First-principles data

| formula | space group | theory | result |
|---|---|---|---|
| hexagonal Gd₂O₂S | P-3m1, #164 | r2SCAN | mean net atomic charge of Gd from Bader analysis 2.07 e; mean net atomic charge of O from Bader analysis -1.38 e; mean net atomic charge of S from Bader analysis -1.38 e |
| MnFe2Cl8 | C2/m | r²SCAN+U+rVV10 | average spin moment ms per Mn site including the moments it induces 5 μ_B; average spin moment ms per Fe site including the moments it induces 5 μ_B |
| PdNi₃Sr₂Ge₄ | P-4m2, #115 | r2SCAN | principal component of the electric field gradient at the strontium site 0.98 ×10²¹ V/m²; electric field gradient asymmetry η at the strontium nucleus 0.09; magnitude of e²qQ/h at the Sr site 7.21 MHz; highest nuclear quadrupole resonance frequency of strontium 1.20 MHz; principal component of the electric field gradient at the palladium site 4.98 ×10²¹ V/m²; electric field gradient asymmetry η at the palladium nucleus 0.00 |
| KRbTe | F-43m, #216 | r²SCAN+rVV10 | convex hull distance ΔE_hull 36 meV/atom; atomization energy per atom 2.61 eV atom⁻¹; mass per unit volume 2.92 g/cm3; formation energy E_f calculated with spin–orbit coupling (SOC) -1.184 eV atom⁻¹ |
| VAgTlI₆ | C2, #5 | r²SCAN+U+rVV10 | mean net atomic charge of Tl from Bader analysis 0.62 e; mean net atomic charge of Ag from Bader analysis 0.43 e; mean net atomic charge of V from Bader analysis 1.42 e; mean net atomic charge of I from Bader analysis -0.41 e |
| Y4CoAu3 | P4/mmm | r2SCAN | calculated electronic band gap Eg with SOC included 0.00 eV |
| Ga₃NiCa₃ | C2/m, #12 | r2SCAN | real dielectric function ε1(633 nm) -7.0; imaginary part of the dielectric constant at a wavelength of 633 nm 15 |
| Ba2MnN3 | Cmce | r2SCAN | maximum spin moment within an atomic sphere 1.26 μ_B; energy difference E_non-AM − EAM between the most stable non-altermagnetic and altermagnetic orders -3.3 meV per magnetic atom |
| AlGa₄Ba₂Ge₃ | P-4m2, #115 | r2SCAN | CIELAB lightness L* 81; CIE a* -1; CIELAB b* -2; CIE 1976 a,b chroma 3 |
| CrIn₂KCl₆ | P2₁/c, #14 | r²SCAN+U+rVV10 | formation enthalpy -1.39 eV atom⁻¹ |
| C₅H₈ClNO₃ | P2₁2₁2₁, #19 | r²SCAN+rVV10 | c-axis hole mass mh,c 4.2 m₀; m*h,b 5.9 m₀; a-axis hole effective mass 5.9 m₀ |
| CdPbCaO₂Cl₂ | Cm, #8 | HSE06 | calculated direct gap Eg^dir 4.14 eV; calculated electronic band gap Eg with SOC included 3.84 eV; calculated minimum direct band gap with spin-orbit coupling 3.91 eV |